compound	space group	system	functional	result
ordered CsCl₀.₇₅Br₀.₂₅	Cmmm, orthorhombic	I-on-Cl substitution (site 2 of 2), 1 in every 12 substituted	DD-r2SCANH	calculated max. energy gap near EF 7.255 eV; calculated E_gap (HOMO-LUMO) 7.255 eV
ZrMoSi₄C₆	Pmm2, orthorhombic	Hf-on-Zr substitution, 1 in every 4 substituted	OFR2	average DOS within approximately ±0.4 eV of the Fermi level 0.190 states/eV per atom
beta-silver aluminium oxide	-	Fe-on-Al substitution, 1 in every 8 substituted	PBEsol+DMFT	maximum long-time d-shell magnetic moment in the paramagnetic phase 4.684 μ_B; largest instantaneous d-shell moment m_inst 4.714 μ_B
Co₂Pt₆Ni	Fmmm, orthorhombic	-	PBEsol+DMFT	maximum long-time d-shell magnetic moment in the paramagnetic phase 1.520 μ_B; largest instantaneous d-shell moment m_inst 1.896 μ_B